First-principles data

Within SevenNet-l3i5+D3(BJ) (machine-learned potential), Hg substituting for B (site 3 of 3) in Al2B3P5 (Cm) (1 in 9) is found to have an energy of substitution of 1.57 eV.